Crystal; Symmetry; System; Theory; Remark; Result
dried a-SiO2 with strained, exposed Si atoms and 1.4 free OH groups per nm²; -; N atom (bonded to 2 C and Si, and to Si of the surface) of intact adsorbed trimethyl(pyrrolidino)silane, 0.69 nm⁻² coverage; HSE06 ΔSCF on r2SCAN+rVV10 geometries; "its lab check passed, but had no case like this; one small patch, and a learned potential made the glass; the surface is metastable, as it has a lower form"; core-level N 1s binding energy (from the vacuum level of the adsorbate-free surface, calibrated to one measured line) 406.01 eV
the gas-phase dissociative electron attachment e⁻ + Al(hfac) → Al + hfac⁻; -; hfac: hexafluoroacetylacetonato; PBE0-D3(BJ)//ωB97X-D3(BJ); not checked against measurements; thermochemical threshold energy at 0 K 1.19 eV
Ni5Al3; Cmmm; Vac_Ni defect, the 4h Ni site, with the a axis shorter than b; r2SCAN meta-GGA; -; "relaxation volume (192-site supercell) -3.4 Å³; distance from the vacant site to the nearest Al atom 2.18 Å"
amorphous InGaZnO4 (cooled at 3 K/ps); -; "O atom (neighbours Ga at 1.88 Å (which has 4 O), In at 2.19 Å (7 O), In at 2.19 Å (6 O); 3.26 Å from the defect) at an O vacancy holding one H (charge +1; as H on metal; the missing O was bonded to 2 Ga and 1 Zn; nearest metals Ga at 1.7 Å, Zn at 1.8 Å, Ga at 2.1 Å, Zn at 3.6 Å and In at 3.6 Å)"; LAK ΔSCF on r2SCAN geometries; "not checked against measurements; a learned potential made the glass; includes a lasting rearrangement of the glass; without the cell's charged background, about 0.2 eV higher per unit of positive charge"; core-level O 1s binding-energy shift (relative to its element's mean in the defect-free film) -0.50 eV
gaseous Mo(NMe2)5; -; -; PBE0-D3(BJ); -; "shortest Mo-N distance (centre to ligand) 1.948 Å; longest Mo-N distance (centre to ligand) 2.004 Å; intrinsic atomic orbital charge on the central Mo 1.41 e; Bader charge on the central Mo 2.23 e"
amorphous In-Ga-Zn-O (In:Ga:Zn = 1:3:2); -; "O atom (of a hydroxyl; neighbours Ga at 1.88 Å (which has 4 O), Zn at 1.97 Å (4 O), Zn at 2.39 Å (5 O); H at 0.981 Å; 0.98 Å from the defect) at interstitial H (charge +1; as a hydroxyl; nearest metals Ga at 2.3 Å, Zn at 2.4 Å, Zn at 2.7 Å, Zn at 2.7 Å and Ga at 3.2 Å), broadening width 1 eV, energies corrected to reproduce the experimental peak in ZnO"; r2SCAN with half a core hole; "not checked against measurements; a learned potential made the glass"; "peak cross-section of the O K-edge absorption (1st of 2 peaks) 1.85 Mb; peak cross-section of the O K-edge absorption (2nd of 2 peaks) 0.72 Mb"
reaction OsOCl2(g) + e⁻ → OsOCl⁺(g) + Cl⁻(g) + e⁻; -; -; ωB97M-V//ωB97X-D3(BJ); "not checked against measurements; a ground state's spin is unsure"; thermochemical threshold energy at 0 K 9.54 eV
substitutional fluorine impurity (F_O) in amorphous In-Ga-Zn-O of composition In:Ga:Zn = 2:1:1; -; parent site O, CN = 4: Zn (1.94 Å), In (2.12, 2.14, 2.19 Å); r2SCAN meta-GGA; "a learned potential made the glass; not checked against measurements; one site in one model"; "reaction energy of filling the O vacancy (negative if favourable) (from ½F2, charge 0 when empty and +1 when filled, Fermi level at the conduction band minimum) -4.78 eV; reaction energy of filling the O vacancy (negative if favourable) (from ½F2, charge +2 when empty and +1 when filled, Fermi level at the conduction band minimum) -4.66 eV"